DFT results

Within DFT-r2SCAN, Ga2Ni9W (P4/mmm, No. 123) is found to have an absorption of a small sphere in water (400 to 700 nm) of 12 μm²/μm³ and an absorption of a small sphere in water (700 to 1350 nm) of 2.5 μm²/μm³.
Ca3LaIr (C2/m) was studied in DFT-r2SCAN, where its absorption of a small sphere in water (400 to 700 nm) equals 33 μm²/μm³ and its absorption of a small sphere in water (700 to 1350 nm) equals 7.6 μm²/μm³.
Cu2Bi2YO4Se2 (I4/mmm, No. 139) was studied in DFT-r2SCAN, where its absorption of a small sphere in water (400 to 700 nm) equals 5.8 μm²/μm³ and its absorption of a small sphere in water (700 to 1350 nm) equals 7.7 μm²/μm³.
ordered VW2.5Mo0.5 (Pbam, No. 55) was studied in DFT-r2SCAN, where its absorption of a small sphere in water (400 to 700 nm) equals 11 μm²/μm³ and its absorption of a small sphere in water (700 to 1350 nm) equals 4.1 μm²/μm³.
CaCu5-type Cu5Y (P6/mmm, No. 191) was studied in DFT-r2SCAN, where its absorption of a small sphere in water (400 to 700 nm) equals 27 μm²/μm³ and its absorption of a small sphere in water (700 to 1350 nm) equals 3.4 μm²/μm³.
Within DFT-r2SCAN, Y3Rh9Sn3B2 (P-62m) is found to have an absorption of a small sphere in water (400 to 700 nm) of 15 μm²/μm³ and an absorption of a small sphere in water (700 to 1350 nm) of 4.6 μm²/μm³.
Ga2Sr3Ge4 (C2/m, No. 12) was studied in DFT-r2SCAN, where its absorption of a small sphere in water (400 to 700 nm) equals 9.2 μm²/μm³ and its absorption of a small sphere in water (700 to 1350 nm) equals 3.1 μm²/μm³.
Within DFT-r2SCAN, NiNbSrAs2 (I-4m2, No. 119) is found to have an absorption of a small sphere in water (400 to 700 nm) of 13 μm²/μm³ and an absorption of a small sphere in water (700 to 1350 nm) of 4.8 μm²/μm³.